clean Si₀.₅Ge₀.₅(100)-p(2×2) with buckled dimers, reaction Si2H6 → SiH2(SiH3)* + H*, 1.22 nm² cell, gas at 10 Pa by transition-state theory on optB88-vdW//r²SCAN+rVV10 (remark: r2SCAN+rVV10 missed its lab check on sticking probabilities; a lower path may exist; one random arrangement of the alloy) => Arrhenius activation energy of the reaction from the adsorbed state at 250 °C 0.28 eV, log10 of the forward rate constant from the adsorbed state (s⁻¹) at 250 °C 8.6, log10 of the backward rate constant (s⁻¹) at 250 °C -0.4, base-10 logarithm of the per-site forward rate in s⁻¹ at 250 °C, assuming no reverse reaction 2.2
reduced-density amorphous InGaZnO₄ (ρ = 5.53 g cm⁻³), H atom (of a hydroxyl; nearest O at 0.971 and 2.37 Å; its O has Zn at 2.19 Å (which has 4 O), In at 2.20 Å (5 O), In at 2.28 Å (6 O)) at an O vacancy holding two H (charge +2; as one H on metal and a hydroxyl; the missing O was bonded to 1 In and 2 Ga; nearest metals Ga at 1.7 Å, In at 2.2 Å, Ga at 2.5 Å, Zn at 3.0 Å and Ga at 3.5 Å) by HSE06 on r²SCAN geometries (remark: such values missed their lab check, which had only other elements; a learned potential made the glass) => NQCC C_Q for ²H 0.289 MHz, asymmetry parameter η of the electric field gradient tensor 0.04
decomposition step of surface-bound cyclic CCCH₂CHCHCHCHCH to cyclic CCCH₂CHCHCCHCH plus adsorbed H on Al/Ir-terminated IrAl(110) by harmonic transition-state theory on RPBE//rev-vdW-DF2 => log₁₀ of the forward rate constant kf (s⁻¹) at 200 °C -0.4, log₁₀ of the forward rate constant kf (s⁻¹) at 300 °C 2.0, log₁₀ of the forward rate constant kf (s⁻¹) at 400 °C 3.8, log10 of the reverse reaction rate per site in s⁻¹ at unit coverages and 300 °C 2.7
surface reaction MoO(NH₃)Cl₄(ads) → MoO(NH₂)Cl₄(ads) + H(ads) on the Mo/N-terminated (001) plane of β-Mo₂N by harmonic transition-state theory on optB88-vdW//rev-vdW-DF2 (remark: the same calculation in rev-vdW-DF2 missed its lab check on barriers; a much lower path may exist) => log₁₀ of the forward rate constant kf (s⁻¹) at 200 °C -10.7, log₁₀ of the forward rate constant kf (s⁻¹) at 300 °C -6.9, log₁₀ of the forward rate constant kf (s⁻¹) at 400 °C -4.2, log10 of the reverse reaction rate per site in s⁻¹ at unit coverages and 300 °C -5.5